Q: What does PBEsol+D3 give for an atomically thin sheet of BiSbSeTe₂ (bilayer, one layer rotated by 180°, Te directly above Se) (remark: doubtful)?
A: The electron affinity is 4.5 eV.

Q: What does PBE+D3(BJ) give for a sheet of Bi2Te3 (two layers, parallel, Te over a deeper Te)?
A: The electron affinity is 4.4 eV.

Q: What does r2SCAN+rVV10 give for an atomically thin sheet of InS?
A: The electron affinity is 4.4 eV.

Q: What does PBE+D3(BJ) give for an atomically thin sheet of ordered In₀.₅Ga₀.₅S (parallel bilayer, S-on-In stacking) (remark: doubtful)?
A: The electron affinity is 4.9 eV.